{"formula": "ZrCuZn5", "sg": "Pnma, No. 62", "xc": "DFT-r2SCAN", "ρ [g cm⁻³]": 7.77, "energy above the lowest-energy combination of other phases [meV atom⁻¹]": 69, "E_coh per atom [eV atom⁻¹]": 2.59, "electronic density of states at the Fermi level N(EF) [per eV per atom]": 0.38}
{"formula": "MgPtSi", "sg": "Pnma, No. 62", "xc": "DFT-r2SCAN", "formation energy from the elements [eV atom⁻¹]": -0.8}
{"formula": "double perovskite Ba2YBiO6", "xc": "DFT-r2SCAN", "magnetic moment per atom [μB/atom]": 0.0}
{"formula": "V72ZnGe23N24", "sg": "Fmm2, No. 42", "xc": "DFT-r2SCAN", "remark": "the magnetic order is undecided", "largest local moment [μ_B]": 0.67, "Js [T]": 0.01, "abs((N_↑ − N_↓)/(N_↑ + N_↓)) at EF [%]": 2}
{"formula": "B2 cobalt monoaluminide", "sg": "Pm-3m, No. 221", "xc": "DFT-r2SCAN", "volume [Å^3/atom]": 11}
{"formula": "Hf2MoC3", "sg": "P-3m1, No. 164", "case": "single iron impurity atom", "xc": "DFT-r2SCAN", "Fe solution energy E_sol [eV]": 1.73, "enthalpy of solution of Fe at saturation [eV]": 1.73, "lattice volume change per dissolved iron atom [Å^3]": 12.8}
{"formula": "Co3Pd", "sg": "P6_3/mmc, No. 194", "case": "single hafnium impurity atom", "xc": "DFT-r2SCAN", "Hf solution energy E_sol [eV]": -0.54, "enthalpy of solution of Hf at saturation [eV]": 3.24, "lattice volume change per dissolved hafnium atom [Å^3]": 10.0}
{"formula": "NbF4", "sg": "I4/mmm", "xc": "r²SCAN+rVV10", "formation energy from the elements [eV atom⁻¹]": -3.3}